With r2SCAN, we obtain for O₂ as a molecular interstitial in an amorphous oxide with cation composition Ga:Zn = 1:2 (charge -1, as a superoxide ion, with O bonded to Zn at 2.12 Å, Zn at 2.14 Å, and O bonded to Ga at 2.14 Å) (remark: a learned potential made the glass) an interatomic distance in the O–O bond of 1.333 Å, a harmonic wavenumber of the highest localised defect vibration (host immobilised) of 1148 1/cm and a ⟨q_Bader⟩ of those O atoms of -0.40 e.
Calculations on the molecular O₂ interstitial defect in low-density a-InGaZnO₄ (4.75 g/cc) (charge 0, as a triplet O2 molecule, with O bonded to Zn at 2.42 Å, and O bonded to no metal) with r2SCAN (remark: a learned potential made the glass) yield an interatomic distance in the O–O bond of 1.206 Å, a harmonic wavenumber of the highest localised defect vibration (host immobilised) of 1598 1/cm and a ⟨q_Bader⟩ of those O atoms of -0.01 e.